r2SCAN+rVV10 predicts that the (0001) surface of PbSnTe2 (R-3m) (ending in half a plane of Pb over Te) has an outer atoms move out from slab middle (Pb) of -0.40 Å.
DD-RSH-CAM predicts that Sn(Sb) in kermesite (antimony oxysulfide) (P-1) (atomic position 2i: 0.33, 0.85, 0.59) (remark: further charges may be stable) has a transition level above valence band (+1/-1) of 0.83 eV and a transition level below conduction band (+1/-1) of 1.34 eV.
r2SCAN gives the (103) surface of CaCo2As2 (I4/mmm) (ending in Co over As) a tensile surface stress averaged over directions of 0.9 N/m.
HSE06 gives Zn(W) in wurtzite-derived Zn₃WN₄ a transition level above valence band (+3/+2) of 0.07 eV, a transition level below conduction band (+3/+2) of 3.77 eV, a transition level above valence band (+2/+1) of 1.46 eV, a transition level below conduction band (+2/+1) of 2.38 eV, a transition level above valence band (-2/-3) of 2.16 eV and a transition level below conduction band (-2/-3) of 1.69 eV.
r2SCAN with HSE06 band edges gives Dy(Mg) in Mg₂VN₃ (Cmc2₁) (remark: further charges may be stable) a unpaired electrons outside 4f shells (charge +1) of 0.00 and a unpaired electrons outside 4f shells (charge 0) of 1.
r2SCAN with HSE06 band edges predicts that F(O) in Ba₆SnNb₄O₁₈ (R-3m) (Wyck. 18h, x/a = 0.16, y/b = 0.84, z/c = 0.53) (remark: further charges may be stable) has an emission width at 300 K (hole capture at charge 0) of 0.55 eV.
HSE06 predicts that the (110) surface of DyPtSb (F-43m) (ending in DyPtSb over DyPtSb, from the bulk band edges) (remark: 4f levels left out) has an electron affinity of 3.02 eV.
r2SCAN with HSE06 band edges gives Cd on S's site in MgCd2S3 (Imm2) (site 2b at 0 0.5 0.27) an emission width at 300 K (electron capture at charge +3) of 0.45 eV.
r2SCAN with HSE06 band edges predicts that Va(S) in Ag₂HgSiS₄ (I-42m) (at the allowed chemical potentials that minimize its formation energy) has a formation energy with Fermi level at valence band top (charge +2) of 0.33 eV, a formation energy with Fermi level at valence band top (charge +1) of 1.46 eV and a formation energy with Fermi level at valence band top (charge 0) of 1.50 eV.
r2SCAN+rVV10 with HSE06 band edges predicts that Va(Sn) in MgBeSn₂As₄ (I-4) (defect at 2d (0, 0.5, 0.75), synthesis conditions under which it forms most readily) (remark: further charges may be stable) has a formation energy with Fermi level at valence band top (charge +2) of 1.97 eV, a formation energy with Fermi level at valence band top (charge +1) of 2.09 eV, a formation energy with Fermi level at valence band top (charge 0) of 1.73 eV, a formation energy with Fermi level at valence band top (charge -1) of 3.23 eV, a formation energy with Fermi level at valence band top (charge -2) of 4.77 eV and a formation energy with Fermi level at valence band top (charge -3) of 5.99 eV.
r2SCAN+U predicts that the (111) surface of Ba₂MnTeO₆ (Fm-3m) (terminated by a half layer of Mn over BaO₃) has an empty surface states below conduction bottom of 0.37 eV and a tensile surface stress averaged over directions of -0.2 N/m.
r2SCAN with HSE06 band edges gives F(O) in HfTiO₄ (hafnium titanate) (P-1) (atomic position 2i: 0.22, 0.08, 0.88) a unpaired electrons (charge +1) of 0.00 and a unpaired electrons (charge 0) of 1.